{"compound": "HfO2:La (Pca2₁, 12.5% cation-site substitution, 3.12% of O sites vacant for charge balance)", "system": "(001) epitaxial film, biaxial strain of 0%, alloy modelled by one Hf28La4O62 SQS, spatially uniform switching by oxygen transit through the metal planes, via Pbcm", "method": "r2SCAN", "remark": "not checked against measurements; includes an atom's hop to another site", "transition-state energy for polarization switching, relative to the initial polar state [meV per formula unit]": 189.6, "energy difference between the reversed and initial states at fixed dopant positions [meV per formula unit]": 53.9, "half of the polarisation reversal 2P_s along the c-axis [μC cm⁻²]": 74.5}
{"compound": "Hf0.5Zr0.5O2:Sr (Pca2₁, 3.12% cation-site substitution, 1.56% of O sites vacant for charge balance)", "system": "biaxially strained (+2%) (111) film, single Zr16Hf15SrO63 SQS, coherent polarization reversal through the tetragonal structure", "method": "HSE06 on r²SCAN+rVV10 geometries", "remark": "not checked against measurements; the tetragonal structure is no minimum here, so the path may pass by others", "transition-state energy for polarization switching, relative to the initial polar state [meV per formula unit]": 35.2}
{"compound": "polar orthorhombic (Pca21) ZrO2 with N on 1.56% of the anion sites and Cl on 1.56% of the anion sites", "system": "stress-free, Zr32O62NCl cell, uniform polarization reversal with the polar and spacer layers swapping roles", "method": "r²SCAN+rVV10", "remark": "not checked against measurements; the band's highest image may be no saddle; another path to the same state is lower", "transition-state energy for polarization switching, relative to the initial polar state [meV per formula unit]": 98.2}
{"compound": "wurtzite AlN with Mg on 8.33% of the cation sites and Zr on 8.33% of the cation sites", "system": "(0001) film at +3% biaxial strain, one quasi-random Al40Mg4Zr4N48 cell, uniform polarization reversal through the layered hexagonal structure", "method": "r2SCAN", "remark": "not checked against measurements", "transition-state energy for polarization switching, relative to the initial polar state [meV per formula unit]": 144.6, "energy difference between the reversed and initial states at fixed dopant positions [meV per formula unit]": -0.5, "half of the polarisation reversal 2P_s along the c-axis [μC cm⁻²]": 107.4}
{"compound": "wurtzite AlN co-doped with 2.08% C and 2.08% O on the anion sublattice", "system": "σ = 0, Al48CN46O cell, uniform +P → layered hexagonal → −P switching", "method": "PBEsol", "remark": "not checked against measurements", "transition-state energy for polarization switching, relative to the initial polar state [meV per formula unit]": 182.4, "energy difference between the reversed and initial states at fixed dopant positions [meV per formula unit]": 0.0, "half of the polarisation reversal 2P_s along the c-axis [μC cm⁻²]": 128.6}
{"compound": "Hf0.5Zr0.5O2:Sr (Pca2₁, 6.25% cation-site substitution, 3.12% of O sites vacant for charge balance)", "system": "(111) epitaxial film, biaxial strain of -2%, alloy modelled by one Hf15Zr15Sr2O62 SQS, spatially uniform switching by oxygen transit through the metal planes, via Pbcm", "method": "HSE06 on r²SCAN+rVV10 geometries", "remark": "not checked against measurements", "transition-state energy for polarization switching, relative to the initial polar state [meV per formula unit]": 141.9}
{"compound": "wurtzite GaN with Ca on 16.7% of the cation sites and Ti on 16.7% of the cation sites", "system": "(0001) film at 0% biaxial strain, one quasi-random Ga32Ca8Ti8N48 cell, uniform polarization reversal through the layered hexagonal structure", "method": "r²SCAN+rVV10", "remark": "not checked against measurements", "transition-state energy for polarization switching, relative to the initial polar state [meV per formula unit]": 380.1, "energy difference between the reversed and initial states at fixed dopant positions [meV per formula unit]": 0.4, "half of the polarisation reversal 2P_s along the c-axis [μC cm⁻²]": 120.4}
{"compound": "polar orthorhombic (Pca21) HfO2 with Ti on 12.5% of the cation sites", "system": "(001) film at 0% biaxial strain, one quasi-random Hf28Ti4O64 cell, uniform polarization reversal with oxygen crossing the cation planes, through Pbcm", "method": "PBEsol", "remark": "not checked against measurements", "transition-state energy for polarization switching, relative to the initial polar state [meV per formula unit]": 138.4, "energy difference between the reversed and initial states at fixed dopant positions [meV per formula unit]": -0.1, "half of the polarisation reversal 2P_s along the c-axis [μC cm⁻²]": 69.2}
{"compound": "Pca21-phase Hf0.5Zr0.5O2 with lanthanum on 6.25% of its cation sites, 1.56% of its O sites vacant to compensate and a further 1.56% vacant without compensation", "system": "zero stress, single Hf15Zr15La2O62 SQS, homogeneous polarization switching via the tetragonal phase", "method": "HSE06 on r²SCAN+rVV10 geometries", "remark": "not checked against measurements; an electronic state is unsure", "transition-state energy for polarization switching, relative to the initial polar state [meV per formula unit]": 61.0}
{"compound": "Si-doped polar orthorhombic Hf0.75Zr0.25O2 (Pca2₁) with Si on 6.25% of cation sites", "system": "zero pressure, single Hf23Zr7Si2O64 SQS realization, lowest switching path found with all atoms free to move independently, 32 f.u.", "method": "r2SCAN", "remark": "not checked against measurements; the path passes a structure below both polar states", "transition-state energy for polarization switching, relative to the initial polar state [meV per formula unit]": 2.5}
{"compound": "Ca-substituted wurtzite ZnO (41.7% cation-site substitution)", "system": "zero pressure, single Zn28Ca20O48 SQS realization, lowest switching path found with all atoms free to move independently, 48 f.u.", "method": "LDA", "remark": "not checked against measurements", "transition-state energy for polarization switching, relative to the initial polar state [meV per formula unit]": 18.7}
{"compound": "Ca-substituted wurtzite ZnO (8.33% cation-site substitution)", "system": "biaxially strained (+2%) (0001) film, single Zn44Ca4O48 SQS, coherent polarization reversal through the layered hexagonal phase", "method": "r²SCAN+rVV10", "remark": "not checked against measurements", "transition-state energy for polarization switching, relative to the initial polar state [meV per formula unit]": 129.0, "energy difference between the reversed and initial states at fixed dopant positions [meV per formula unit]": 0.0, "half of the polarisation reversal 2P_s along the c-axis [μC cm⁻²]": 71.1}
{"compound": "polar orthorhombic (Pca21) HfO2 with Mg on 3.12% of the cation sites and Nb on 6.25% of the cation sites", "system": "stress-free, one quasi-random Hf29Nb2MgO64 cell, lowest unconstrained path found for polarization reversal in 32 formula units", "method": "HSE06 on r²SCAN+rVV10 geometries", "remark": "not checked against measurements", "transition-state energy for polarization switching, relative to the initial polar state [meV per formula unit]": 64.3}
{"compound": "HfO2:Ba (Pca2₁, 6.25% cation-site substitution, 3.12% of O sites vacant for charge balance)", "system": "(111) film, εxx = εyy = +2%, single SQS cell (Hf30Ba2O62), lowest unconstrained switching pathway found, 32 f.u. switched", "method": "r2SCAN", "remark": "not checked against measurements", "transition-state energy for polarization switching, relative to the initial polar state [meV per formula unit]": 51.9}
{"compound": "Hf0.5Zr0.5O2:Lu (Pca2₁, 6.25% cation-site substitution, 1.56% of O sites vacant for charge balance)", "system": "(001) epitaxial film, biaxial strain of 0%, alloy modelled by one Hf15Zr15Lu2O63 SQS, spatially uniform switching by oxygen transit through the metal planes, via Pbcm", "method": "PBEsol", "remark": "not checked against measurements", "transition-state energy for polarization switching, relative to the initial polar state [meV per formula unit]": 156.0, "energy difference between the reversed and initial states at fixed dopant positions [meV per formula unit]": 2.8, "half of the polarisation reversal 2P_s along the c-axis [μC cm⁻²]": 66.4}
{"compound": "HfO2:Sr (Pca2₁, 6.25% cation-site substitution, 3.12% of O sites vacant for charge balance)", "system": "(111) epitaxial film, biaxial strain of -2%, alloy modelled by one Hf30Sr2O62 SQS, spatially uniform switching by oxygen transit through the metal planes, via Pbcm", "method": "r²SCAN+rVV10", "remark": "not checked against measurements", "transition-state energy for polarization switching, relative to the initial polar state [meV per formula unit]": 129.3, "energy difference between the reversed and initial states at fixed dopant positions [meV per formula unit]": -0.7, "half of the polarisation reversal 2P_s along the c-axis [μC cm⁻²]": 62.3, "spontaneous polarization Ps perpendicular to the film plane [μC cm⁻²]": 37.1}